crystal, symmetry, functional, compression modulus [GPa]
tetragonal SrRh2P4, I4/mmm, r2SCAN, 125
monoclinic NiMnSi2O6, P2_1/c, r2SCAN+U, 118
SrCu2O4, I41/a, r2SCAN+U, 122
trigonal Zn4Re2Te3O20, P-3, r2SCAN+rVV10, 71
TaNb2Ge6, C222, r2SCAN, 158
CoMnScSbO6, R3, r2SCAN, 185
orthorhombic V5B6, Pmma, r2SCAN, 290
monoclinic La2CoHfO6, P2_1/c, r2SCAN+U, 159
CeNi3, P63/mmc, r2SCAN+rVV10, 142
triclinic Cu7Al2O10, P-1, r2SCAN+U+rVV10, 133
SrLu2Se4, Pnma, r2SCAN+rVV10, 62
ReAlSi, I4mm, r2SCAN, 224
CaAl2Si2-type BaCd2As2, P-3m1, r2SCAN+rVV10, 53
tetragonal Na2TeO2F4, P4_2/mnm, r2SCAN+rVV10, 45
orthorhombic KVO3·H2O, P2_12_12_1, r2SCAN, 32
W7Sb4Se14, P-3, r2SCAN+D4, 35
orthorhombic yttrium(III) sulfide, Pnma, r2SCAN+rVV10, 87
Co6Ta2O9(TeO3)2, R32, r2SCAN+U+rVV10, 67
SrLaAgTe3, Pnma, r2SCAN, 35
triclinic BaAl2ZrO6, P-1, r2SCAN, 98
rhombohedral CsNdTeSe, R3m, r2SCAN, 31
Cs2MgI2Cl2, I4/mmm, r2SCAN+rVV10, 20
orthorhombic SrPb2S3, Immm, r2SCAN+rVV10, 59
rhombohedral Na2Ba2HgPo2Te, R-3m, r2SCAN+rVV10, 27
tetragonal Ag2MgGeSe4, P-42m, r2SCAN+rVV10, 55
tetragonal BaTeSe2, P-42_1m, r2SCAN+rVV10, 36
triclinic Ir3O7, P-1, r2SCAN, 183
tetragonal Th10Pt8Sn5, I4/mcm, r2SCAN, 102
Y6Ti17O43, F-43m, r2SCAN, 169
orthorhombic Na2Ni2Mo3O12, Pna2_1, r2SCAN+U, 61
orthorhombic SrV2O4, Pmmn, r2SCAN, 125
orthorhombic Rb4Gd2MgHfO8, Cmcm, r2SCAN+rVV10, 92